Q: What does PBEsol give for the neutral Hg self-interstitial (Hg_i) in ordered Mg0.5Hg0.5Te (R3m) (28 atoms per supercell)?
A: The theoretical largest gap near EF is 0.331 eV and the theoretical E_gap (HOMO-LUMO) is 0.331 eV.